crystal, case, functional, remark, result
amorphous In-Zn-O with In:Zn = 1:2, "Zn atom (bonded to 4 O; 2.53 Å from the defect) at interstitial H (charge -1; as H on metal; nearest metals Zn at 1.5 Å, In at 2.2 Å, Zn at 2.5 Å, In at 2.6 Å and Zn at 2.8 Å)", r2SCAN, such values missed their lab check; a learned potential made the glass; usually not the lowest form at this charge; includes a lasting rearrangement of the glass, ⁶⁷Zn quadrupolar coupling constant C_Q 15.3 MHz; ηQ 0.82
amorphous In-Ga-Zn-O (In:Ga:Zn = 4:2:3), "Zn atom (bonded to 4 O; 4.00 Å from the defect) at an O vacancy holding one H (charge -1; as H on metal; the missing O was bonded to 3 In and 1 Zn; nearest metals In at 1.9 Å, In at 2.2 Å, In at 2.2 Å, In at 2.4 Å and Zn at 2.9 Å)", LAK on r²SCAN geometries, "such values missed their lab check; a learned potential made the glass; it may ionize in a larger cell; metals trap two of the electrons, and in HSE06 such forms are almost never as stable as charge +1; the sign means little, as η is near 1", ⁶⁷Zn quadrupolar coupling constant C_Q -18.1 MHz
amorphous In-Zn-O with In:Zn = 1:5, "Zn atom (bonded to 4 O; 3.52 Å from the defect) at an O vacancy holding one H (charge -1; as H on metal; the missing O was bonded to 3 In; nearest metals In at 2.1 Å, In at 2.1 Å, In at 2.3 Å, In at 3.5 Å and Zn at 3.5 Å)", LAK on r²SCAN geometries, "such values missed their lab check; a learned potential made the glass; it may ionize in a larger cell; metals trap two of the electrons, and in HSE06 such forms are almost never as stable as charge +1", ⁶⁷Zn quadrupolar coupling constant C_Q 24.1 MHz
amorphous Ga-Zn-O with Ga:Zn = 1:5, "Zn atom (bonded to 4 O; 3.44 Å from the defect) at interstitial H (charge +1; as a hydroxyl; nearest metals Zn at 2.4 Å, Zn at 2.6 Å, Zn at 2.6 Å, Zn at 3.0 Å and Ga at 3.0 Å)", r2SCAN, such values missed their lab check; a learned potential made the glass, ⁶⁷Zn quadrupolar coupling constant C_Q 25.5 MHz; ηQ 0.04
amorphous Ga-Zn-O with Ga:Zn = 1:2, "Zn atom (bonded to 4 O; 3.33 Å from the defect) at an O vacancy holding two H (charge +2; as one H on metal and a hydroxyl; the missing O was bonded to 1 Ga and 3 Zn; nearest metals Ga at 1.9 Å, Zn at 1.9 Å, Zn at 2.1 Å, Zn at 2.8 Å and Zn at 3.3 Å)", LAK on r²SCAN geometries, "such values missed their lab check; a learned potential made the glass; the sign means little, as η is near 1", ⁶⁷Zn quadrupolar coupling constant C_Q 17.1 MHz
amorphous In-Ga-Zn-O (In:Ga:Zn = 1:3:6), "Zn atom (bonded to 5 O; 3.65 Å from the defect) at interstitial H (charge +1; as a hydroxyl; nearest metals Zn at 2.4 Å, Zn at 2.5 Å, Zn at 2.5 Å, Zn at 2.6 Å and Ga at 2.8 Å)", HSE06 on r²SCAN geometries, such values missed their lab check; a learned potential made the glass, ⁶⁷Zn quadrupolar coupling constant C_Q -14.6 MHz
amorphous In-Ga-Zn-O (In:Ga:Zn = 2:1:2), "Zn atom (bonded to 4 O and 1 H; to 4 O without the defect; 1.75 Å from the defect) at interstitial H (charge -1; as H on metal; nearest metals Zn at 1.6 Å, Zn at 1.7 Å, Ga at 2.8 Å, Zn at 3.3 Å and Ga at 3.3 Å)", HSE06 on r²SCAN geometries, such values missed their lab check; a learned potential made the glass; usually not the lowest form at this charge, ⁶⁷Zn quadrupolar coupling constant C_Q 21.9 MHz
amorphous InGaZnO4, "Zn atom (neighbours O at 1.92, 1.99, 2.05 and 2.06 Å; nearest metal Ga at 2.76 Å; 2.27 Å from the defect) at interstitial H (charge +1; as a hydroxyl; nearest metals Zn at 2.3 Å, Zn at 2.3 Å, Zn at 2.5 Å, In at 2.6 Å and Ga at 2.9 Å)", r2SCAN, such values missed their lab check; a learned potential made the glass, ⁶⁷Zn quadrupolar coupling constant C_Q 22.0 MHz; ηQ 0.55
amorphous In-Ga-Zn-O (In:Ga:Zn = 3:1:2), "Zn atom (bonded to 5 O at 2.00 to 2.26 Å), defect-free, quenched sample 5", LAK on r²SCAN geometries, such values missed their lab check; a learned potential made the glass, ⁶⁷Zn quadrupolar coupling constant C_Q -8.4 MHz
amorphous Ga-Zn-O with Ga:Zn = 1:1, "Zn atom (neighbours O at 1.81, 1.90 and 1.90 Å; nearest metal Zn at 2.92 Å; 2.35 Å from the defect) at an O vacancy (charge +2; the missing O was bonded to 1 Ga and 3 Zn; nearest metals Zn at 2.0 Å, Zn at 2.3 Å, Zn at 2.5 Å, Ga at 3.2 Å and Ga at 3.2 Å)", r2SCAN, such values missed their lab check; a learned potential made the glass; includes a lasting rearrangement of the glass, ⁶⁷Zn quadrupolar coupling constant C_Q 55.3 MHz; ηQ 0.47
amorphous Ga-Zn-O with Ga:Zn = 5:1, "Zn atom (bonded to 4 O; to 5 O without the defect; 3.80 Å from the defect) at an O vacancy (charge 0; the missing O was bonded to 3 Ga; nearest metals Ga at 1.6 Å, Ga at 1.6 Å, Ga at 2.3 Å, Ga at 3.3 Å and Ga at 3.7 Å)", HSE06 on r²SCAN geometries, "such values missed their lab check; a learned potential made the glass; the sign means little, as η is near 1", ⁶⁷Zn quadrupolar coupling constant C_Q -28.3 MHz
amorphous In-Ga-Zn-O (In:Ga:Zn = 2:1:1), "Zn atom (bonded to 5 O; 3.20 Å from the defect) at interstitial H (charge -1; as H on metal; nearest metals Zn at 1.7 Å, Zn at 1.7 Å, In at 2.5 Å, Ga at 3.0 Å and Zn at 3.2 Å)", r2SCAN, such values missed their lab check; a learned potential made the glass; usually not the lowest form at this charge, ⁶⁷Zn quadrupolar coupling constant C_Q -23.5 MHz; ηQ 0.36
amorphous In-Ga-Zn-O (In:Ga:Zn = 1:1:2), "Zn atom (bonded to 4 O; 2.56 Å from the defect) at interstitial H (charge +1; as a hydroxyl; nearest metals Zn at 2.6 Å, In at 2.6 Å, In at 2.8 Å, Zn at 2.8 Å and Ga at 3.0 Å)", HSE06 on r²SCAN geometries, "such values missed their lab check; a learned potential made the glass; the sign means little, as η is near 1", ⁶⁷Zn quadrupolar coupling constant C_Q -25.7 MHz
amorphous In-Zn-O with In:Zn = 1:1, "Zn atom (bonded to 4 O; 3.32 Å from the defect) at an O vacancy (charge 0; the missing O was bonded to 3 In; nearest metals In at 1.8 Å, In at 1.9 Å, In at 2.7 Å, Zn at 3.0 Å and Zn at 3.3 Å)", HSE06 on r²SCAN geometries, such values missed their lab check; a learned potential made the glass, ⁶⁷Zn quadrupolar coupling constant C_Q 17.4 MHz
amorphous In-Ga-Zn-O (In:Ga:Zn = 5:1:6), "Zn atom (bonded to 4 O; to 5 O without the defect; 3.64 Å from the defect) at an O vacancy holding two H (charge 0; as two H on metals; the missing O was bonded to 2 In and 1 Ga; nearest metals Ga at 1.8 Å, In at 2.1 Å, Zn at 3.0 Å, In at 3.2 Å and Zn at 3.4 Å)", HSE06 on r²SCAN geometries, such values missed their lab check; a learned potential made the glass; includes a lasting rearrangement of the glass, ⁶⁷Zn quadrupolar coupling constant C_Q 19.1 MHz
amorphous In-Ga-Zn-O (In:Ga:Zn = 1:1:4), "Zn atom (bonded to 4 O; 3.85 Å from the defect) at interstitial H (charge +1; as a hydroxyl; nearest metals Zn at 2.3 Å, Zn at 2.4 Å, Zn at 2.5 Å, Zn at 2.6 Å and In at 2.7 Å)", HSE06 on r²SCAN geometries, such values missed their lab check; a learned potential made the glass, ⁶⁷Zn quadrupolar coupling constant C_Q -21.6 MHz